First-principles data

formula & case & functional & intrinsic atomic orbital charge on Y [e] & intrinsic atomic orbital charge on the acetylacetonate ligand [e] & mean intrinsic atomic orbital charge per water ligand [e] & intrinsic atomic orbital charge on the hydroxide ligand [e] & intrinsic atomic orbital charge on the most positive H [e] \\
\hline
aqueous [Y(C5H7O2)(OH)(H2O)5]⁺ & square antiprismatic, singlet, ligand bound by 2 carbonyl O; ligand, in any protonation state: acetylacetonate & ωB97M-V/SMD//B3LYP-D4 with no outer waters & 1.36 & -0.51 & 0.15 & -0.61 & 0.429 \\